- InSc3O6 in Cm: r²SCAN enthalpy of formation -3.30 eV atom⁻¹
- C2H12B2N2 in P21/c: r2SCAN+D3(BJ) enthalpy of formation -0.26 eV atom⁻¹